With PBEsol, we obtain for La2MnAlO6 (#123) (at 16 GPa) a V/N of 10.2 Å³ per atom.
With PBEsol, we obtain for InGa2AlO6 (#8) (+0.5% biaxial strain in the (001) plane) a longest In–X distance (X = first-shell neighbor) of 2.215 Å and a perpendicular strain ε⊥ along the (001) normal of -0.322 %.
Calculations on Ba3Sr3Sn2S2 (#115) with revPBE yield a ΔEf of -1.13 eV per atom.
Calculations on ZnSn3O4 (#25) with PBE+D3 yield a hole effective mass (harmonic mean over directions) of 0.713 m_0.